First-principles data

orthorhombic ordered TaAs₀.₅P₀.₅ (Imm2, orthorhombic)
functional: PET-OMat-S (machine-learned potential)
remark: without LO-TO splitting
highest zone-center phonon frequency: 377 cm⁻¹

monoclinic Sn₃S₂Se₄ (C2/m, monoclinic)
functional: SevenNet-0+D3(BJ) (machine-learned potential)
remark: without LO-TO splitting
highest zone-center phonon frequency: 253 cm⁻¹

tetragonal YFeNiSi₂ (I4̄m2, tetragonal)
functional: PET-OMat-S (machine-learned potential)
remark: without LO-TO splitting
highest zone-center phonon frequency: 407 cm⁻¹

monoclinic ScMnAu₄ (C2/m, monoclinic)
functional: MACE-MPA-0 (machine-learned potential)
remark: without LO-TO splitting
highest zone-center phonon frequency: 219 cm⁻¹